{"compound": "Ruddlesden-Popper Sr2TiO4 with 1 Sn for Ti in 4 formula units", "system": "stress-free, space group P4/m, the ideal Ruddlesden-Popper cell's axes a ≤ b", "method": "PBEsol", "remark": "the same calculation in PBEsol on the r2SCAN+rVV10 structure missed its lab check", "optical permittivity along a": 4.74, "optical permittivity along b": 4.74, "optical permittivity along c": 4.62}
{"compound": "gas-phase electron-impact dissociative ionization CF3SO3H + e⁻ → CF3SO2⁺ (weakly bound complex) + OH + 2e⁻", "system": "parent molecule: trifluoromethanesulfonic acid", "method": "r²SCAN-D4//ωB97X-D3(BJ)", "remark": "not checked against measurements", "thermochemical threshold energy at 0 K [eV]": 13.11}
{"compound": "gaseous YCp3", "system": "name: tris(cyclopentadienyl)yttrium", "method": "PBE0-D3(BJ)//ωB97X-D3(BJ)", "remark": "not checked against measurements; more diffuse functions might bind the anion more", "adiabatic electron affinity [eV]": 0.35, "anion vertical detachment energy [eV]": 0.30}
{"compound": "the gas-phase reaction Mg(NEt2)2 → Mg(NEt2) + NEt2", "method": "PBE0-D3(BJ)", "Mg-N distance to the leaving ligand in the reactant [Å]": 1.909, "total Wiberg-Mayer bond order to the leaving ligand": 0.39, "relaxed force constant of the bond that breaks [N/m]": 251, "Bader charge on the leaving ligand in the reactant [e]": -0.84, "electronic dissociation energy to unrelaxed fragments [kJ/mol]": 291}
{"compound": "amorphous 1:4:1 indium-gallium-zinc oxide", "system": "O atom (bonded to 1 In and 2 Ga; 2.81 Å from the defect) at interstitial H (charge +1; as a hydroxyl; nearest metals Ga at 2.5 Å, In at 2.7 Å, Ga at 2.8 Å, In at 3.1 Å and Ga at 3.2 Å)", "method": "HSE06 on r²SCAN geometries", "remark": "such values missed their lab check; a learned potential made the glass", "quadrupole coupling C_Q of ¹⁷O [MHz]": 6.29}
{"compound": "polar o-phase of HfO2 (Pca2₁)", "system": "(001) film at +3% biaxial strain, uniform polarization reversal through the tetragonal structure", "method": "r²SCAN+rVV10", "remark": "not checked against measurements; the tetragonal structure is no minimum here, so the path may pass by others", "spontaneous polarization (half the charge switched along c) [μC/cm²]": 41.3}
{"compound": "Mo(cyclo[C(CH2)CHCHCHCHCH]) adsorbed on Mo(110)", "method": "RPBE//rev-vdW-DF2", "remark": "the same calculation in rev-vdW-DF2 missed its lab check", "formation energy (against Mo(s), CH4(g) and H2(g)) [eV]": 8.09}
{"compound": "InGaZnO4 in the amorphous phase", "system": "O atom (bonded to 2 In, 1 Ga and 1 Zn; 2.69 Å from the defect) at an O vacancy holding one H (charge -1; as H on metal; the missing O was bonded to 2 In and 2 Zn; nearest metals In at 2.0 Å, Zn at 2.0 Å, In at 2.5 Å, Zn at 2.8 Å and Ga at 3.6 Å)", "method": "r2SCAN", "remark": "not checked against measurements; a learned potential made the glass; it may ionize in a larger cell; metals trap two of the electrons, and in HSE06 such forms are almost never as stable as charge +1; without the cell's charged background, about 0.2 eV higher per unit of positive charge; with the core hole its sign may differ", "initial-state O 1s binding-energy shift (relative to its element's mean in the defect-free film) [eV]": 0.07, "initial-state O 1s binding-energy shift (relative to the same atom without the defect) [eV]": 0.06}
{"compound": "BF3 adsorbed on Si(100)-(2×1) with one NH2 and one H per dimer, all NH2 on the same side of the row", "system": "coverage 0.85 per nm², intact", "method": "r²SCAN+rVV10", "deformation energy of the surface [eV]": 0.27, "deformation energy of the adsorbate [eV]": 1.41, "interaction energy of the deformed adsorbate and surface [eV]": -3.13, "nonlocal dispersion term of the adsorption energy [eV]": -0.23, "zero-point energy change on adsorption [eV]": 0.02, "highest harmonic wavenumber of the adsorbate [cm-1]": 1181}
{"compound": "clean RuAl(110)", "system": "C atom (bonded to 2 H, N and C; one of 2 alike) of intact adsorbed HNEt2, coverage 1.00 per nm²", "method": "r²SCAN ΔSCF on r²SCAN+rVV10 geometries", "remark": "not checked against measurements; the hole is probably overscreened in this small cell", "core-level C 1s binding-energy shift (relative to C bonded to 2 H, N and C in gaseous HNEt2, after adding the adsorbate-free surface's work function) [eV]": -0.28, "final-state (screening) part of the C 1s shift (relative to C bonded to 2 H, N and C in gaseous HNEt2, after adding the adsorbate-free surface's work function) [eV]": -2.10}
{"compound": "gaseous ZrF2(OH)2⁺", "system": "doublet, cation of: difluorodihydroxozirconium", "method": "ωB97X-D3(BJ)", "zero-point energy [eV]": 0.764, "lowest harmonic wavenumber [cm-1]": 76, "highest harmonic wavenumber [cm-1]": 3891}
{"compound": "the aqueous equilibrium [In(H2O)6]³⁺ + C3H2O4²⁻ ⇌ [In(C3H2O4)(H2O)4]⁺ + 2 H2O", "system": "ligand, in any protonation state: malonate", "method": "ωB97M-V/SMD//B3LYP-D4 with no outer waters", "remark": "this method missed its lab check; the method's mean absolute error on like measurements is 8.1 log units", "log10 of the binding constant at 25 °C": 20.6, "standard Gibbs energy of reaction at 25 °C [kJ/mol]": -117.6}